Compound	Space group	Case	Method	Remark	Effective mass of electrons [mₑ]
AlB₃As₄	P6̄m2	-	PBE+D3(BJ)	-	0.31
HfSi₄C₅	P3m1	-	PBEsol	-	1.01
B-Ta₂O₅	-	+1.5% (010) biaxial strain	PBEsol	doubtful	2.18
In₃ScN₄	P3m1	constrained to the In₃AlN₄ lattice	LAK	-	0.18
W₃MoS₂Se₆	P3m1	+0.8% (0001) biaxial strain	PBE+D3(BJ)	-	0.73
Pb₂ZrTiO₆	Pmm2	-	vdW-DF-cx	doubtful	0.93
BeLa₂Sb₂Te	P6̄m2	under an applied pressure of 6 GPa	r2SCAN	-	0.47
CaFCl	P4/nmm	under biaxial strain of +1.5% in the (001) plane, other dimensions fixed	r2SCAN+D3(BJ)	-	0.67